{"compound": "CaOsSi2", "space_group": "No. 11", "method": "the Boltzmann equation for a metal (r2SCAN, scaled by Ziman's formula, with PBEsol's spin-orbit correction)", "phonon contribution to the resistivity at 77 K from Ziman's formula with the r2SCAN functional and any spin-orbit coupling (SOC) correction [uOhm cm]": 5.46}
{"compound": "Ta3NbC", "space_group": "C2/m", "method": "the Boltzmann equation for a metal (r2SCAN, scaled by Ziman's formula, with PBEsol's spin-orbit correction)", "phonon contribution to the resistivity at 77 K from Ziman's formula with the r2SCAN functional and any spin-orbit coupling (SOC) correction [uOhm cm]": 3.57}
{"compound": "rock-salt HfN", "method": "the Boltzmann equation for a metal (r2SCAN, scaled by Ziman's formula, with PBEsol's spin-orbit correction)", "phonon contribution to the resistivity at 77 K from Ziman's formula with the r2SCAN functional and any spin-orbit coupling (SOC) correction [uOhm cm]": 2.31}
{"compound": "WNi9Ga2", "space_group": "P4/mmm", "method": "the Boltzmann equation for a metal (r2SCAN, scaled by Ziman's formula, with PBEsol's spin-orbit correction)", "phonon contribution to the resistivity at 77 K from Ziman's formula with the r2SCAN functional and any spin-orbit coupling (SOC) correction [uOhm cm]": 3.07}
{"compound": "Hf2NbC3", "space_group": "P-3m1", "method": "the Boltzmann equation for a metal (r2SCAN, scaled by Ziman's formula, with PBEsol's spin-orbit correction)", "phonon contribution to the resistivity at 77 K from Ziman's formula with the r2SCAN functional and any spin-orbit coupling (SOC) correction [uOhm cm]": 2.92}
{"compound": "InSnTe2", "space_group": "No. 166", "method": "the Boltzmann equation for a metal (r2SCAN, scaled by Ziman's formula, with PBEsol's spin-orbit correction)", "phonon contribution to the resistivity at 77 K from Ziman's formula with the r2SCAN functional and any spin-orbit coupling (SOC) correction [uOhm cm]": 14.20}
{"compound": "Rh2Sn3", "space_group": "No. 194", "method": "the Boltzmann equation for a metal (r2SCAN, scaled by Ziman's formula, with PBEsol's spin-orbit correction)", "phonon contribution to the resistivity at 77 K from Ziman's formula with the r2SCAN functional and any spin-orbit coupling (SOC) correction [uOhm cm]": 3.15}
{"compound": "Zr10RhSb5", "space_group": "No. 97", "method": "the Boltzmann equation for a metal (r2SCAN, scaled by Ziman's formula, with PBEsol's spin-orbit correction)", "phonon contribution to the resistivity at 77 K from Ziman's formula with the r2SCAN functional and any spin-orbit coupling (SOC) correction [uOhm cm]": 23.26}
{"compound": "Sc2Hf3N4", "space_group": "No. 164", "method": "the Boltzmann equation for a metal (r2SCAN, scaled by Ziman's formula, with PBEsol's spin-orbit correction)", "phonon contribution to the resistivity at 77 K from Ziman's formula with the r2SCAN functional and any spin-orbit coupling (SOC) correction [uOhm cm]": 6.52}
{"compound": "Hf2ZrGaC", "space_group": "Cmcm", "method": "the Boltzmann equation for a metal (r2SCAN, scaled by Ziman's formula, with PBEsol's spin-orbit correction)", "phonon contribution to the resistivity at 77 K from Ziman's formula with the r2SCAN functional and any spin-orbit coupling (SOC) correction [uOhm cm]": 4.82}
{"compound": "Sc4TaN5", "space_group": "No. 71", "method": "the Boltzmann equation for a metal (r2SCAN, scaled by Ziman's formula, with PBEsol's spin-orbit correction)", "phonon contribution to the resistivity at 77 K from Ziman's formula with the r2SCAN functional and any spin-orbit coupling (SOC) correction [uOhm cm]": 7.74}
{"compound": "Zr5GaSb3", "space_group": "No. 193", "method": "the Boltzmann equation for a metal (r2SCAN, scaled by Ziman's formula, with PBEsol's spin-orbit correction)", "phonon contribution to the resistivity at 77 K from Ziman's formula with the r2SCAN functional and any spin-orbit coupling (SOC) correction [uOhm cm]": 9.31}
{"compound": "Ta4GeC2", "space_group": "No. 63", "method": "the Boltzmann equation for a metal (r2SCAN, scaled by Ziman's formula, with PBEsol's spin-orbit correction)", "phonon contribution to the resistivity at 77 K from Ziman's formula with the r2SCAN functional and any spin-orbit coupling (SOC) correction [uOhm cm]": 11.35}
{"compound": "Pd8In2Te", "space_group": "No. 123", "method": "the Boltzmann equation for a metal (r2SCAN, scaled by Ziman's formula, with PBEsol's spin-orbit correction)", "phonon contribution to the resistivity at 77 K from Ziman's formula with the r2SCAN functional and any spin-orbit coupling (SOC) correction [uOhm cm]": 4.53}
{"compound": "Nb4SnC2", "space_group": "Cmcm", "method": "the Boltzmann equation for a metal (r2SCAN, scaled by Ziman's formula, with PBEsol's spin-orbit correction)", "phonon contribution to the resistivity at 77 K from Ziman's formula with the r2SCAN functional and any spin-orbit coupling (SOC) correction [uOhm cm]": 12.89}
{"compound": "Ca2PtGe3", "space_group": "No. 191", "system": "spin-orbit: if heavy", "method": "the Boltzmann equation for a metal (r2SCAN, scaled by Ziman's formula, with PBEsol's spin-orbit correction)", "phonon contribution to the resistivity at 77 K from Ziman's formula with the r2SCAN functional and any spin-orbit coupling (SOC) correction [uOhm cm]": 7.59}
{"compound": "Heusler MgPd2Sb", "method": "the Boltzmann equation for a metal (r2SCAN, scaled by Ziman's formula, with PBEsol's spin-orbit correction)", "phonon contribution to the resistivity at 77 K from Ziman's formula with the r2SCAN functional and any spin-orbit coupling (SOC) correction [uOhm cm]": 7.22}
{"compound": "ordered TiSb0.5P0.5", "space_group": "No. 194", "method": "the Boltzmann equation for a metal (r2SCAN, scaled by Ziman's formula, with PBEsol's spin-orbit correction)", "phonon contribution to the resistivity at 77 K from Ziman's formula with the r2SCAN functional and any spin-orbit coupling (SOC) correction [uOhm cm]": 3.19}
{"compound": "AuGeTe", "space_group": "No. 31", "method": "the Boltzmann equation for a metal (r2SCAN, scaled by Ziman's formula, with PBEsol's spin-orbit correction)", "phonon contribution to the resistivity at 77 K from Ziman's formula with the r2SCAN functional and any spin-orbit coupling (SOC) correction [uOhm cm]": 8.64}
{"compound": "In3Te2", "space_group": "No. 166", "method": "the Boltzmann equation for a metal (r2SCAN, scaled by Ziman's formula, with PBEsol's spin-orbit correction)", "phonon contribution to the resistivity at 77 K from Ziman's formula with the r2SCAN functional and any spin-orbit coupling (SOC) correction [uOhm cm]": 7.39}
{"compound": "PtAlGe", "space_group": "No. 216", "method": "the Boltzmann equation for a metal (r2SCAN, scaled by Ziman's formula, with PBEsol's spin-orbit correction)", "phonon contribution to the resistivity at 77 K from Ziman's formula with the r2SCAN functional and any spin-orbit coupling (SOC) correction [uOhm cm]": 2.30}
{"compound": "Sc5GeTe4", "space_group": "I4/m", "method": "the Boltzmann equation for a metal (r2SCAN, scaled by Ziman's formula, with PBEsol's spin-orbit correction)", "phonon contribution to the resistivity at 77 K from Ziman's formula with the r2SCAN functional and any spin-orbit coupling (SOC) correction [uOhm cm]": 6.86}
{"compound": "HfTa2N", "space_group": "No. 129", "method": "the Boltzmann equation for a metal (r2SCAN, scaled by Ziman's formula, with PBEsol's spin-orbit correction)", "phonon contribution to the resistivity at 77 K from Ziman's formula with the r2SCAN functional and any spin-orbit coupling (SOC) correction [uOhm cm]": 6.59}
{"compound": "Rh4Zn3Sn", "space_group": "No. 229", "system": "spin-orbit: if heavy", "method": "the Boltzmann equation for a metal (r2SCAN, scaled by Ziman's formula, with PBEsol's spin-orbit correction)", "phonon contribution to the resistivity at 77 K from Ziman's formula with the r2SCAN functional and any spin-orbit coupling (SOC) correction [uOhm cm]": 0.83}
{"compound": "Y3Hf2N4", "space_group": "No. 12", "method": "the Boltzmann equation for a metal (r2SCAN, scaled by Ziman's formula, with PBEsol's spin-orbit correction)", "phonon contribution to the resistivity at 77 K from Ziman's formula with the r2SCAN functional and any spin-orbit coupling (SOC) correction [uOhm cm]": 5.87}
{"compound": "Zr10Ga3Bi3", "space_group": "No. 189", "method": "the Boltzmann equation for a metal (r2SCAN, scaled by Ziman's formula, with PBEsol's spin-orbit correction)", "phonon contribution to the resistivity at 77 K from Ziman's formula with the r2SCAN functional and any spin-orbit coupling (SOC) correction [uOhm cm]": 14.53}
{"compound": "TiTa3C4", "space_group": "I4/mmm", "system": "spin-orbit: if heavy", "method": "the Boltzmann equation for a metal (r2SCAN, scaled by Ziman's formula, with PBEsol's spin-orbit correction)", "phonon contribution to the resistivity at 77 K from Ziman's formula with the r2SCAN functional and any spin-orbit coupling (SOC) correction [uOhm cm]": 2.32}
{"compound": "Sc2SnTe", "space_group": "No. 166", "method": "the Boltzmann equation for a metal (r2SCAN, scaled by Ziman's formula, with PBEsol's spin-orbit correction)", "phonon contribution to the resistivity at 77 K from Ziman's formula with the r2SCAN functional and any spin-orbit coupling (SOC) correction [uOhm cm]": 3.59}
{"compound": "Ti4Hg2ON", "space_group": "No. 164", "method": "the Boltzmann equation for a metal (r2SCAN, scaled by Ziman's formula, with PBEsol's spin-orbit correction)", "phonon contribution to the resistivity at 77 K from Ziman's formula with the r2SCAN functional and any spin-orbit coupling (SOC) correction [uOhm cm]": 4.03}
{"compound": "Ba2PtCu", "space_group": "R3m", "method": "the Boltzmann equation for a metal (r2SCAN, scaled by Ziman's formula, with PBEsol's spin-orbit correction)", "phonon contribution to the resistivity at 77 K from Ziman's formula with the r2SCAN functional and any spin-orbit coupling (SOC) correction [uOhm cm]": 7.96}
{"compound": "InGaTe", "space_group": "P3m1", "method": "the Boltzmann equation for a metal (r2SCAN, scaled by Ziman's formula, with PBEsol's spin-orbit correction)", "phonon contribution to the resistivity at 77 K from Ziman's formula with the r2SCAN functional and any spin-orbit coupling (SOC) correction [uOhm cm]": 6.64}
{"compound": "Ti4WN4", "space_group": "I4/m", "method": "the Boltzmann equation for a metal (r2SCAN, scaled by Ziman's formula, with PBEsol's spin-orbit correction)", "phonon contribution to the resistivity at 77 K from Ziman's formula with the r2SCAN functional and any spin-orbit coupling (SOC) correction [uOhm cm]": 2.48}